Compound; Case; Functional; Remark; Average F–Si ICOHP of added F bonded to 1 Si [eV]; Average F–Si ICOBI of added F atoms coordinated to 1 Si
amorphous Si2N2O with NH2 (1.7 nm⁻²), OH (3.4 nm⁻²) and NH (3.4 nm⁻²), after adsorption of HF at 3.4 nm⁻²; 1.18 nm^2 surface supercell; r2SCAN+rVV10; "a rebuilt layer, which a real surface needn't reach; from a provisional projection; one patch of a glass that a learned potential made; the starting surface has a lower form"; -8.65; 0.64